Computed values

According to SCAN, Mg2CdZnS4 (#6) has a calculated lowest direct bandgap of 2.590 eV. At the PBEsol level, 2H-gallium antimonide ((0001) in-plane biaxial strain of +1%) shows a minimum optical phonon frequency ω_min at the Γ point (imaginary modes negative) of 37.80 cm^-1. At the r2SCAN level, HfW4C5 (#187) (remark: doubtful: it includes the strain energy of another functional's geometry) shows a formation energy from the elements of -0.19 eV per atom. At the PW91 level, rocksalt titanium carbide shows an electronic density of states near the Fermi level (within about 0.2 eV) of 0.147 states/eV per atom.